Within r²SCAN on r²SCAN+rVV10 geometries, a surface Ru atom (bonded to 9 Ru, and to S of the adsorbate; 0.1 Å above the adsorbate-free surface's top heavy atom; one of 3 alike) beside adsorbed atomic S on Ru(0001) (clean surface) (coverage 0.99 per nm²) is found to have a Bader charge of Ru (ground state) of 0.07 e and a Bader charge of Ru (with the core hole, counting its charge) of -0.23 e.